We ran r2SCAN with a full core hole on an O atom (of a hydroxyl; neighbours Ga at 1.87 Å (which has 4 O), In at 2.14 Å (6 O); H at 1.022 Å; 1.02 Å from the defect) at interstitial H (charge +1; as a hydroxyl; nearest metals Ga at 2.3 Å, Zn at 2.5 Å, Zn at 2.7 Å, In at 2.8 Å and In at 3.5 Å) in melt-quenched amorphous InGaZnO₄ (quench rate 270 K/ps) (1 eV broadening, energy scale calibrated to ZnO's measured peak) (remark: not checked against measurements; a learned potential made the glass; includes a lasting rearrangement of the glass) and found that its peak cross-section of the O K-edge absorption (1st of 4 peaks) is 0.87 Mb, its peak cross-section of the O K-edge absorption (2nd of 4 peaks) is 1.25 Mb, its peak cross-section of the O K-edge absorption (3rd of 4 peaks) is 0.50 Mb and its peak cross-section of the O K-edge absorption (4th of 4 peaks) is 0.36 Mb.